Computed values

| crystal | system | theory | remark | calculated average energy of the spin-majority Ge s gap state, referenced to the valence-band maximum [eV] | calculated bottom of the Ge s in-gap level in the majority-spin channel, referenced to the valence band maximum [eV] | calculated top of the majority-spin Ge s level in the gap above the valence band edge [eV] | percent occupancy of the majority-spin Ge s level in the forbidden gap [%] | Ge-projected weight of the majority-spin Ge s level within the bandgap [%] |
|---|---|---|---|---|---|---|---|---|
| germanium-doped InAlP2 (P-4m2) with [Ge_In] = 1.4×10²¹ cm⁻³ (12.5% of that sublattice) | periodically doped ordered alloy, neutral impurities, r2SCAN cell parameters from before doping, excluding SOC | LAK on r2SCAN geometries | not checked against measurements | 1.87 | 1.61 | 2.02 | 97 | 28 |